{"formula": "Ga2InN3", "sg": "Cm", "xc": "DFT (PBEsol)", "a [angstrom]": 17.20, "b lattice parameter [angstrom]": 3.290, "c [angstrom]": 5.378, "ρ_calc [g/cc]": 6.468, "nearest-neighbor distance averaged over all atoms [angstrom]": 1.972, "conventional-cell β [degrees]": 90.09}
{"formula": "Hg3Ca2Sr", "sg": "P-3m1", "xc": "DFT (PBE)", "remark": "doubtful: it includes the strain energy of another functional's geometry", "ΔH_mix relative to SrHg (Pm-3m) and CaHg (Pm-3m) [meV per atom]": 10.73}